Computed values

Compound & Symmetry & System & Method & Remark & net magnetic moment μ [μ_B/atom] & observed \\
\hline
MnFeNi2 & I-4m2 & +1.2% biaxial strain in the (001) plane & DFT (r2SCAN) & not the ground state & 1.94 & - \\
tetragonal Fe$_{2}$Co$_{3}$Pt$_{3}$ & P-4m2, #115 & - & DFT-PBE & - & 1.50 & - \\
B2 iron rhodium & Pm-3m, #221 & -1.5% biaxial strain in the (001) plane & DFT (r2SCAN) & - & 2.19 & unstrained FeRh (CsCl-type, Pm-3m): saturation moment per atom = 1.85 μB (polycrystal, 52.0 at.% Rh; high-temperature ferromagnetic phase, extrapolated to 0 K, magnetization) \\
hexagonal Hf$_{3}$Co$_{2}$PtPb$_{3}$ & P-6, #174 & - & DFT-PBE & - & 0.00 & - \\
CrTaN2 & R-3m & - & LAK & - & 0.47 & - \\
Eu2PtNi6P4 & Pmn21 & - & PBE+U & - & 1.08 & - \\
cubic FeAu$_{7}$ & Fm-3m, #225 & - & DFT-PBEsol & not the ground state & 0.39 & - \\
MnRuAs & P-62m & at 3 GPa & DFT-PBEsol & - & 1.30 & MnRuAs (Fe2P type, P-62m) at ambient pressure: saturation moment per atom = 1.3 μB \\
YCuV3O8 & P3m1 & - & DFT (r2SCAN) & - & 0.23 & - \\
rhombohedral Co$_{2}$FeAl$_{3}$O$_{8}$ & R-3m, #166 & - & PBE+U & - & 0.00 & - \\
monoclinic BiFeO$_{2}$F$_{2}$ & C2/c, #15 & - & PBE+U & - & 0.00 & - \\
CoCu2Ni & Cmmm & on the lattice of CoPt2Ni & DFT-PBE & - & 0.56 & - \\
orthorhombic FePdNi & Imm2, #44 & -1% uniaxial strain along [010] & DFT-PBEsol & - & 1.24 & - \\
tetragonal Sr$_{2}$ZrRuO$_{6}$ & I4/m, #87 & - & optB88-vdW & - & 0.20 & - \\
tetragonal FeCo$_{2}$MnNi$_{4}$ & P-4m2, #115 & - & DFT-PBEsol & - & 1.34 & - \\
trigonal MoVSeTe$_{3}$ & P3m1, #156 & - & rev-vdW-DF2 & - & 0.13 & - \\
TiPSe3 & R-3 & - & PBE+D3(BJ) & - & 0.19 & - \\
tetragonal NaCr$_{4}$F$_{13}$ & I-4, #82 & - & DFT (r2SCAN) & - & 0.00 & - \\
Mn3HgSeSTe2 & P3m1 & - & WC & - & 1.83 & - \\
orthorhombic NbMoV$_{2}$O$_{8}$ & Pmmm, #47 & - & WC & - & 0.30 & - \\
monoclinic Mg$_{5}$CuO$_{6}$ & Cm, #8 & - & r2SCAN+D3(BJ)-ATM & - & 0.08 & - \\
rhombohedral FeNi$_{5}$O$_{8}$ & R-3m, #166 & - & DFT (r2SCAN) & - & 0.29 & - \\
tetragonal ZnV$_{2}$O$_{4}$ & I4$_{1}$/a, #88 & - & PBE+U & - & 0.57 & - \\
Th2Co17 & R-3m & +3% uniaxial strain along [11-20], other dimensions held & DFT-PBEsol & - & 1.23 & unstrained Th2Co17 (Th2Zn17 type, R-3m): saturation moment per atom = 1.27 μB (0 K) \\